Task: estimate the RPBE result for W diffusion along the Σ13 symmetric tilt grain boundary of bcc Mo with boundary plane (431) and tilt axis [-111] (remark: the same calculation in r2SCAN missed its lab check).
Answer: W_Mo–V_Mo pair migration barrier along [-111] 1.07 eV, W_Mo–V_Mo pair migration barrier along [2-57] 1.07 eV, activation energy for migration of the W interstitial or interstitialcy along [-111] 1.25 eV and activation energy for migration of the W interstitial or interstitialcy along [2-57] 1.25 eV